{"compound": "PbBeSSe", "space_group": "Cm", "method": "GGA-PBEsol", "mean radius of the first coordination shell around the beryllium site [Å]": 2.442}